DFT results

perovskite-structured NdScO3, orthorhombic Pnma, zero stress / r2SCAN+rVV10 (remark: not checked against measurements; 4f levels left out) / VBM O fraction: 0.96 / fractional contribution of scandium to the conduction band edge: 0.78 / fractional contribution of neodymium to the conduction band edge: 0.12 / fractional contribution of oxygen to the conduction band edge: 0.10